Calculations on W3Ge (Pm-3n) with rev-vdW-DF2 yield a density of states within about 0.4 eV of the Fermi energy of 0.463 states/eV per atom.
Calculations on Nb replacing Ta in TaW7 (P-4m2) (1 in 4) with N12 yield a density of states within about 0.4 eV of the Fermi energy of 0.530 states/eV per atom.
Calculations on Sn replacing Zr in CrTi2ZrN4 (P4/mmm) (1 in 4) with DFT-r2SCAN yield a density of states within about 0.4 eV of the Fermi energy of 0.393 states/eV per atom, a spin polarization around the Fermi energy of 0.55 % and a maximum local spin moment of 2.741 μB.
With HSEsol, we obtain for In replacing Sn (site 2 of 3) in Pd5Sn7 (I4mm) (1 in 21) a density of states within about 0.4 eV of the Fermi energy of 0.273 states/eV per atom.
With DFT (LDA), we obtain for Ni substituting for Rh in PuRh2 (Fd-3m) (1 in 16) a density of states within about 0.4 eV of the Fermi energy of 2.186 states/eV per atom, a spin polarization around the Fermi energy of 73.61 %, a net spin magnetisation per cell of 38.16 μB and a maximum local spin moment of 4.699 μB.
With DFT-PBEsol, we obtain for a neutral Al-site vacancy in Sc2Mn3Al (R-3m) (24-atom cell) a density of states within about 0.4 eV of the Fermi energy of 1.024 states/eV per atom.
Calculations on In replacing Si in pentatitanium trisilicide (P63/mcm) (1 in 12) with DFT-PBEsol yield a density of states within about 0.4 eV of the Fermi energy of 0.716 states/eV per atom.
Calculations on I replacing Te (next to 3 Mo) in MoVS3Te (P3m1) (16.7% I) with rVV10 yield a density of states within about 0.4 eV of the Fermi energy of 0.395 states/eV per atom, a spin polarization around the Fermi energy of -27.73 %, a net spin magnetisation per cell of 4.304 μB and a maximum local spin moment of 0.746 μB.
With DFT-HSE06, we obtain for ZrRhIn (Amm2) a density of states within about 0.4 eV of the Fermi energy of 0.585 states/eV per atom.
Calculations on Ga replacing Mo in TaWMo2Se8 (Imm2) (1 in 4) with rVV10 (remark: doubtful: the cells may differ in a second way, such as a distortion that only some of them made, so their differences needn't come from the stated change) yield a density of states within about 0.4 eV of the Fermi energy of 0.517 states/eV per atom.
Calculations on TaMo7Ga4C4 (P-6m2) (middle pair) with HSE12s yield a density of states within about 0.4 eV of the Fermi energy of 0.460 states/eV per atom.
Calculations on a neutral Pt-on-Cu antisite in PtAgCuAl9 (P4mm) (48-atom cell) with r2SCAN+SOC yield a density of states within about 0.4 eV of the Fermi energy of 0.279 states/eV per atom.
With DFT-PBEsol, we obtain for a neutral Ni-site vacancy in CrPtPdNi (F222) (32-atom cell) a density of states within about 0.4 eV of the Fermi energy of 1.060 states/eV per atom, a spin polarization around the Fermi energy of 0.51 %, a net spin magnetisation per cell of 0.780 μB and a maximum local spin moment of 2.424 μB.
Calculations on O replacing N (site 2 of 3) in Ti2W3N5 (P-6m2) (1 in 20) with AM05 yield a density of states within about 0.4 eV of the Fermi energy of 0.348 states/eV per atom.
With DFT-PBEsol, we obtain for a neutral Nb interstitial in Ta4Nb2C3 (P31m) (27-atom cell) a density of states within about 0.4 eV of the Fermi energy of 0.433 states/eV per atom.
With DFT-r2SCAN, we obtain for half-Heusler MgNiSb (F-43m) a density of states within about 0.4 eV of the Fermi energy of 0.466 states/eV per atom.
Calculations on Al replacing Si in Fe4IrCoSi2 (P-4m2) (1 in 8) with DFT-r2SCAN yield a density of states within about 0.4 eV of the Fermi energy of 0.430 states/eV per atom, a spin polarization around the Fermi energy of -5.02 %, a net spin magnetisation per cell of 40.75 μB and a maximum local spin moment of 2.886 μB.
Calculations on Ti replacing vanadium in VRu2Si (P4/mmm) (1 in 8) with DFT-PBEsol (remark: doubtful) yield a density of states within about 0.4 eV of the Fermi energy of 0.879 states/eV per atom, a spin polarization around the Fermi energy of 6.19 %, a net spin magnetisation per cell of 0.861 μB and a maximum local spin moment of 0.610 μB.
With SOGGA, we obtain for a neutral Zr-site vacancy (site 2 of 2) in Zr3Cr2N5 (C2/m) (30-atom cell) a density of states within about 0.4 eV of the Fermi energy of 0.263 states/eV per atom, a spin polarization around the Fermi energy of -7.62 %, a net spin magnetisation per cell of 14.27 μB and a maximum local spin moment of 2.433 μB.
Calculations on O replacing B in TbRu3B2 (P6/mmm) (16.7% O) with DFT-PBEsol yield a density of states within about 0.4 eV of the Fermi energy of 1.383 states/eV per atom, a spin polarization around the Fermi energy of -55.99 %, a net spin magnetisation per cell of 18.35 μB and a maximum local spin moment of 5.936 μB.
With HISS, we obtain for β1-Cu3Al a density of states within about 0.4 eV of the Fermi energy of 0.213 states/eV per atom.
Calculations on F substituting for N (next to 3 Ta and 3 V) in TaNbV2N4 (P-6m2) (1 in 16) with DFT-PBEsol yield a density of states within about 0.4 eV of the Fermi energy of 0.409 states/eV per atom, a spin polarization around the Fermi energy of 9.99 %, a net spin magnetisation per cell of 1.251 μB and a maximum local spin moment of 0.383 μB.
Calculations on WMo2VSe8 (Pmm2) with r2SCAN-L yield a density of states within about 0.4 eV of the Fermi energy of 0.347 states/eV per atom.
Calculations on Nb3VRh4In2 (Amm2) with DFT-HSE06 (remark: doubtful: the average over energy may be far from the value at the Fermi level itself, and can even change the other way) yield a density of states within about 0.4 eV of the Fermi energy of 0.454 states/eV per atom.
With DFT-PBEsol, we obtain for Ni replacing Ir in CrIr3 (Pm-3m) (8.33% Ni) a density of states within about 0.4 eV of the Fermi energy of 0.793 states/eV per atom, a spin polarization around the Fermi energy of 37.90 %, a net spin magnetisation per cell of 4.837 μB and a maximum local spin moment of 1.629 μB.
With MS-PBEl, we obtain for a neutral Ge-site vacancy (site 2 of 3) in Ba2MgAl3Ge4 (P-4m2) (30-atom cell) a density of states within about 0.4 eV of the Fermi energy of 0.259 states/eV per atom.
With mBEEF, we obtain for Cd substituting for Mg in MgPt2Ga (I4/mmm) (1 in 8) a density of states within about 0.4 eV of the Fermi energy of 0.246 states/eV per atom.
With DFT-r2SCAN, we obtain for S replacing O (5-fold site) in lanthanum ferrite (Imma) (16.7% S) (remark: doubtful: the average over energy may be far from the value at the Fermi level itself, and can even change the other way) a density of states within about 0.4 eV of the Fermi energy of 0.189 states/eV per atom and a spin polarization around the Fermi energy of -57.61 %.
Calculations on F replacing O in infinite-layer CaCuO2 (1 in 16) with r2SCAN+D3(BJ) yield a density of states within about 0.4 eV of the Fermi energy of 0.159 states/eV per atom.
With DFT-PBEsol, we obtain for Si substituting for Ge in Ca3Ru4Ge4 (I-43m) (1 in 12) a density of states within about 0.4 eV of the Fermi energy of 0.532 states/eV per atom.
Calculations on Y replacing Ti (15-fold site) in Ti5Sn3 (P63/mcm) (1 in 20) with SG4 yield a density of states within about 0.4 eV of the Fermi energy of 0.929 states/eV per atom.
With DFT-PBEsol, we obtain for Zr replacing Hf (8-fold site) in Hf5In3 (P63/mcm) (1 in 20) a density of states within about 0.4 eV of the Fermi energy of 0.866 states/eV per atom.